At the DFT-PBE level, a −1% strained surface of H2N–Si–O–Si(NH)–OH dimers shows a strain plus steric repulsion energy of 0.63 eV per dimer and an ionization potential of 3.79 eV.
According to DFT-PBE, F–Si–Si–H dimers at +2% strain has a strain plus steric repulsion energy of 0.12 eV per dimer and an ionization potential of 5.40 eV.
At the DFT-PBE level, the H–Si–NH–Si(O)(O)–Br dimer under a strain of −1% shows a strain plus steric repulsion energy of 0.74 eV per dimer and an ionization potential of 4.69 eV.
According to DFT-PBE, the HO–Si(NH)–S–Si–Cl surface dimer under +2% strain has a strain plus steric repulsion energy of 1.23 eV per dimer.
At the DFT-PBE level, a surface of F–Si–Si(NH)–OH dimers strained by +0.5% shows a strain plus steric repulsion energy of 0.95 eV per dimer.
At the DFT-PBE level, a surface of H3CO–Si–Si–NH2 dimers strained by −1% shows a strain plus steric repulsion energy of 0.16 eV per dimer and an ionization potential of 3.66 eV.
At the DFT-PBE level, the O-bridged dimer H3C–Si(O)(O)–O–Si(O)(O)–NH2 on a surface strained by +0.5% shows a strain plus steric repulsion energy of 1.26 eV per dimer and an ionization potential of 3.82 eV.
At the DFT-PBE level, the Si–CH2–Si dimer bearing HO on the left Si atom and SH on the right shows a strain plus steric repulsion energy of 0.44 eV per dimer.
At the DFT-PBE level, a surface with H–Si(O)(O)–O–Si–CH3 dimers at an applied strain of +0.5% shows a strain plus steric repulsion energy of 0.56 eV per dimer.
According to DFT-PBE, F–Si–Si(O)–H dimers at −0.5% strain has a strain plus steric repulsion energy of 1.26 eV per dimer and an ionization potential of 5.61 eV.
At the DFT-PBE level, the Cl–Si(O)–NH–Si–SH dimer structure at a strain of +1.2% shows a strain plus steric repulsion energy of 0.79 eV per dimer and an ionization potential of 5.22 eV.
At the DFT-PBE level, F–Si–NH–Si–Cl surface dimer (ε = +1%) shows a strain plus steric repulsion energy of 0.15 eV per dimer and an ionization potential of 5.20 eV.
At the DFT-PBE level, the F–Si(NH)–Si(O)–CN dimer with sulfur inserted into the dimer bond shows a strain plus steric repulsion energy of 2.41 eV per dimer and an ionization potential of 7.15 eV.
According to DFT-PBE, the Si(O)–Si dimer bearing H3C on the left and SH on the right (+1% applied strain) has a strain plus steric repulsion energy of 0.92 eV per dimer and an ionization potential of 4.51 eV.
According to DFT-PBE, the HO–Si(O)–CH2–Si–NH2 surface dimer (strain ε = +1%) has a strain plus steric repulsion energy of 0.75 eV per dimer and an ionization potential of 4.48 eV.
At the DFT-PBE level, H–Si–O–Si–Cl dimers at +1% strain shows a strain plus steric repulsion energy of 0.09 eV per dimer and an ionization potential of 5.34 eV.
At the DFT-PBE level, the H–Si–Si–OCH3 dimer with S inserted into the dimer bond (−2% applied strain) shows a strain plus steric repulsion energy of 0.30 eV per dimer and an ionization potential of 4.20 eV.
According to DFT-PBE, the H-Si-CH2-Si-OH dimer configuration subjected to a strain of +0.5% has a strain plus steric repulsion energy of 0.13 eV per dimer and an ionization potential of 4.31 eV.
At the DFT-PBE level, the HO–Si(μ-CH2)Si–CN dimer structure strained by −1% shows a strain plus steric repulsion energy of 0.43 eV per dimer and an ionization potential of 6.09 eV.
At the DFT-PBE level, the Cl-terminated Si dimer (one Cl per Si atom) shows a strain plus steric repulsion energy of 0.13 eV per dimer and an ionization potential of 5.67 eV.
At the DFT-PBE level, a surface of NC–Si–NH–Si(NH)(O)–F dimers strained by +1% shows a strain plus steric repulsion energy of 0.90 eV per dimer and an ionization potential of 6.15 eV.
According to DFT-PBE, the HO–Si(μ-NH)Si–NH2 dimer structure strained by −2% has a strain plus steric repulsion energy of 0.11 eV per dimer.
According to DFT-PBE, F–Si–Si–NH2 dimers at −1% strain has a strain plus steric repulsion energy of 0.13 eV per dimer and an ionization potential of 4.65 eV.
At the DFT-PBE level, a surface made up of Cl–Si–CH2–Si–Cl dimer units shows a strain plus steric repulsion energy of 1.10 eV per dimer and an ionization potential of 5.47 eV.
At the DFT-PBE level, a surface of H3C–Si–Si–OH dimers strained by −1% shows a strain plus steric repulsion energy of 0.11 eV per dimer and an ionization potential of 3.91 eV.
According to DFT-PBE, the Si(NH)–Si dimer bearing H3C on the left and OH on the right (+1.5% applied strain) has a strain plus steric repulsion energy of 1.21 eV per dimer and an ionization potential of 3.70 eV.
At the DFT-PBE level, a surface of HO–Si–NH–Si(O)(O)–OH dimers subjected to a strain of +0.5% shows a strain plus steric repulsion energy of -0.11 eV per dimer and an ionization potential of 4.27 eV.
At the DFT-PBE level, the NC–Si(O)–NH–Si–CCH surface dimer (strain ε = +1%) shows a strain plus steric repulsion energy of 0.92 eV per dimer and an ionization potential of 5.57 eV.
At the DFT-PBE level, the Si–O–Si(NH) dimer capped with fluorine on the left and OCH3 on the right shows a strain plus steric repulsion energy of 0.62 eV per dimer and an ionization potential of 4.28 eV.
At the DFT-PBE level, the H2N-Si-Si(O)-H dimer structure (ε = −0.5%) shows a strain plus steric repulsion energy of 1.12 eV per dimer and an ionization potential of 4.41 eV.
At the DFT-PBE level, H3CO–Si(O)(O)–O–Si–Br dimers at +1% strain shows a strain plus steric repulsion energy of 0.43 eV per dimer.
At the DFT-PBE level, the Cl–Si–Si–OH dimer with O inserted into the dimer bond (−1% applied strain) shows a strain plus steric repulsion energy of 0.03 eV per dimer and an ionization potential of 5.62 eV.